compound & symmetry & method & result \\
\hline
GdAg$_2$InO$_4$ & P$\bar{3}$m1 & r2SCAN meta-GGA & m$_h$* (ab plane) 1.4 m_e; hole effective mass along [001] 2.7 m_e \\
Ba5O(PO4)3 & P63/m & r2SCAN meta-GGA & m$_h$* (ab plane) 27 m_e; hole effective mass along [001] 6.0 m_e \\
KSmPdO$_3$ & C2/m & r2SCAN meta-GGA & hole mass along the b-axis 0.91 m_e; hole eff. mass (2° from c) 30 m_e \\
La$_4$As$_2$O$_4$S$_5$ & P1 & r2SCAN meta-GGA & hole eff. mass (a direction) 1.4 m_e; hole effective mass m$_h$* at 6° from [010] 7.6 m_e; effective hole mass along a direction tilted 5° from the normal to the a–b plane 24 m_e \\
Rb2Co3Se4 & Fmmm & r2SCAN+rVV10 & hole mass along the b-axis 4.1 m_e; hole eff. mass (a direction) 5.6 m_e \\
Ba$_4$O$_3$F$_2$ & C2/m & r2SCAN meta-GGA & hole mass along the b-axis 2.5 m_e; hole eff. mass (a direction) 8.8 m_e \\
K$_2$MgRuH$_6$ & P$\bar{3}$m1 & r2SCAN meta-GGA & m$_h$* (ab plane) 27 m_e; hole effective mass along [001] 48 m_e \\
C$_{13}$H$_{12}$N$_2$O$_3$ & P$\bar{1}$ & r2SCAN+rVV10 & hole effective mass along a direction 5° from [110] 5.5 m_e; hole effective mass along a direction 8° from [1$\bar{1}$0] 22 m_e \\